r2SCAN gives ordered MgTa₀.₅Nb₀.₅N₂ [P2/m, #10] (remark: metallic, and in good metals electrons carry most of the heat) a ratio of bulk modulus to shear modulus of 1.44, a longitudinal speed of sound of 7.67 km/s, a vt of 4.61 km/s, a Debye sound velocity vD of 5.09 km/s, a Debye characteristic temperature of 695 K and a minimum lattice contribution to the thermal conductivity of 2.0 W/m-K.
r2SCAN gives YRuSn [Pnma] a formation energy per atom of -0.56 eV/atom.
r2SCAN gives Na2BiCrSe4 [P2/m] a magnitude of e²qQ/h at the Cr site of 2.80 MHz and a maximum chromium nuclear quadrupole resonance (NQR) frequency of 1.60 MHz.
r2SCAN gives Ru₃TaTi₂ [P4/mmm, #123] an average volume per atom of 14.8 A^3/atom.
r2SCAN+rVV10 shifted to the HSE06 gap predicts that C₁₁H₁₄Cl₃NO₆ [P2₁, #4] has a direct absorption onset at α = 1 μm⁻¹ of 5.55 eV, a computed blueshift of the absorption onset from the bandgap of 0.06 eV, a direct absorption onset at α = 10 μm⁻¹ of 5.95 eV, a linear absorption coefficient (direct transitions, 589 nm) of 0.00 per μm and a photovoltaic efficiency limit of a 0.5 μm film from direct optical transitions of 0.0 %.
r2SCAN predicts that Ho2MgGe2 [P4/mbm] has a plasma energy ħω_p of 2.71 eV, a Fermi-surface rms average of vF of 5.05 ×10⁵ m/s, a ρ0 × λ of 35.1 ×10⁻¹⁶ Ω m², a smallest principal plasma frequency of 2.37 eV, a maximum Drude plasma frequency of 3.29 eV and a ρ0λ along the best axis of 23.6 ×10⁻¹⁶ Ω m².
r2SCAN predicts that Al₅Yb₃O₁₂ [Ia3̄d, #230] has a net magnetic moment μ of 0.00 Bohr magnetons per atom.
r2SCAN+U gives Na2CuCoF6 [P21/c] a Cu magnetic moment of -0.76 μB and a Co magnetic moment of 2.59 μB.